First-principles data

[PBE+D3(BJ)] Janus PtSSe (space group P3m1), sheet, 2 layers thick (remark: doubtful): E_vac − E_CBM = 5.36 eV
[PBE+D3(BJ)] Sn₃S₂Se₄ (space group C2/m), sheet, 1-layer slab: mean nearest-neighbour distance = 2.650 Å, thickness t measured between outermost atomic centres = 3.280 Å, a-axis lattice constant = 3.777 Å, b = 19.55 Å
[GGA-PBEsol] NiCo₂Fe(1 1 0) surface (space group P4/mmm), film thickness 6.9 Å: workfunction = 4.75 eV
[GGA-PBE] Zn₂MgO₃ (space group P3m1), gold at the magnesium position (Au_Mg), biaxial ε∥ = +0.75% in (0001) ({111} in cubic indices), 1/4 substitution: a-axis lattice constant = 3.295 Å, c-axis lattice parameter = 8.112 Å, average distance from the impurity site to the 4 nearest atoms = 2.254 Å, relative change in volume per atom = 2.265 %
[GGA-PBE] Ge₅Si(0 1 0) surface (space group Imm2), 18.2-Å-thick slab passivated with hydrogen: E_vac − E_VBM = 4.37 eV
[GGA-PBE] Sc2PBr2Cl (space group Pmmm): DOS near EF (about ±0.4 eV) = 0.326 states/eV per atom, Hill-averaged shear modulus GH = 32.90 GPa, polycrystalline Young's modulus (Hill) = 82.66 GPa, highest zone-center phonon frequency of the computed cell = 248.7 1/cm, energy relative to the composition-weighted average of Sc₂PBr₃ and Sc₂PCl₃ in their P4/mmm forms = 20.01 meV/atom
[GGA-PBEsol] Sc3AlN4 (space group P21/m): ΔEf = -1.85 eV atom⁻¹
[GGA-PBEsol] SnGaCu₆ (space group P6̄m2): DOS near EF (about ±0.4 eV) = 0.306 states/eV per atom
[DFT-LDA] ordered Cd₀.₅Hg₀.₅S(1 0 0) surface (space group Pca2₁), film thickness 7.2 Å: E_vac − E_CBM = 4.85 eV
[SevenNet-0 (machine-learned potential)] GeSi3C3Sn (space group P3m1), neutral Si vacancy (site 1 of 3), 32-atom cell, from the pure elements: formation energy = 5.59 eV
[PBEsol+SOC] GaP (space group R-3m), (0001) surface, 12.9 Å film: workfunction = 4.48 eV; vs measured: GaP (F-43m): work function = 4.8 eV
[GGA-PBE] CoFeBaAs₂ (space group I4̄m2), nickel at the iron position (Ni_Fe), 1-in-5 replacement: substitutional energy = -0.04 eV
[GGA-PBE] SnTiBa₂O₆ (space group Amm2), neutral barium vacancy defect (Vac_Ba), 30-atom simulation cell, with respect to the elemental phases (remark: doubtful: it includes the strain energy of another functional's geometry): formation energy = 8.46 eV
[DFT-LDA] Ru5Si3 (space group Pbam), (100) surface, 13.0 Å film: mean nearest-neighbour distance = 2.379 Å, distance between the top and bottom atomic planes of the slab = 11.98 Å, closest atom–atom distance = 2.311 Å
[PET-OMat-S (machine-learned potential)] GeSi₁₁ (space group Cm), neutral silicon vacancy defect (Vac_Si) (site 9 of 11), supercell of 36 atoms, under germanium-rich conditions: formation energy = 3.37 eV
[PBE+D3(BJ)] ordered Si₀.₅Ge₀.₅SSe (space group P2₁/m) (remark: doubtful): DOS near EF (about ±0.4 eV) = 0.178 states/eV per atom
[GGA-PBE] TaS₂, antimony at the tantalum position (Sb_Ta) in a sheet, 1-in-12 replacement (remark: doubtful: it includes the strain energy of another functional's geometry): substitutional energy = 3.22 eV
[r²SCAN] rock-salt MgS (space group Fm3̄m), neutral sulfur vacancy defect (Vac_S), supercell of 54 atoms, under magnesium-rich conditions: formation energy = 1.45 eV
[PET-OMat-S (machine-learned potential)] In₄Al₂As₅P (space group P1): longitudinal wave velocity of the polycrystalline aggregate = 4.508 km s⁻¹, polycrystalline transverse sound velocity = 2.538 km s⁻¹, Debye temperature from elastic wave velocities = 280.7 K
[DFT-LDA] ordered Mo₀.₇₅W₀.₂₅S₁.₂₅Se₀.₇₅ (space group P3m1), neutral antisite tungsten on the molybdenum sublattice (W_Mo) (site 3 of 3), 36-atom simulation cell, with respect to the elemental phases (remark: doubtful: it includes the strain energy of another functional's geometry): formation energy = 0.28 eV
[DFT-LDA] PtSeTe (space group P3m1), (11-20) surface, 5.9 Å film: workfunction = 5.35 eV
[GGA-PBEsol] TlMo₃Te₃(0001) surface (space group P6₃/m), film thickness 4.6 Å: mean nearest-neighbour distance = 2.742 Å, distance between the top and bottom atomic planes of the slab = 2.435 Å, closest atom–atom distance = 2.569 Å
[LAK] BiSb₃Se₂Te₄ (space group R3m), magnesium at the antimony position (Mg_Sb) (site 2 of 3), 16.7% Mg substitution (remark: doubtful): net spin magnetic moment per cell = 0.135 Bohr magnetons, largest local magnetic moment (spin contribution) = 0.020 Bohr magnetons
[r2SCAN+rVV10] ordered ZrS₁.₅Se₀.₅ (space group P3m1) (remark: doubtful): DOS near EF (about ±0.4 eV) = 0.165 states/eV per atom
[DFT-LDA] Rh2Al9 (space group P21/c), (001) surface, 4.3 Å film: workfunction = 4.34 eV
[PW91] V3Ga (space group Cmmm), (010) surface, 4.2 Å film: E_surf = 1.81 J m⁻²
[vdW-DF] B₂NP(112̄0) surface (space group R3m), film thickness 8.7 Å: E_vac − E_VBM = 5.00 eV
[r²SCAN] ScBi2FeO6 (space group R3), Sn substituting for Fe, 1 in 4 (remark: not the ground state): net spin magnetic moment per cell = 14 Bohr magnetons, largest local magnetic moment (spin contribution) = 3.714 Bohr magnetons
[GGA-PBE] AlSb (space group F-43m), (110) surface, 11.0 Å film: E_vac − E_VBM = 4.83 eV; vs measured: ionisation energy = 5.22 eV (single crystal, (110) face, 2e+17 carriers per cm³, 300 K, p-type, photoemission threshold)
[r²SCAN] Sr5Ta2Nb2O15 (space group P-3m1): effective mass of electrons = 0.77 m0
[PET-MAD-S 1.6 (machine-learned potential)] TaTi₃Si₈ (space group Cm), zirconium at the titanium position (Zr_Ti) (site 1 of 2), 1-in-6 replacement: substitutional energy = -0.12 eV
[GGA-PBE] FeMnO₂(0 0 1) surface (space group I4₁/amd), film thickness 4.5 Å: workfunction = 3.49 eV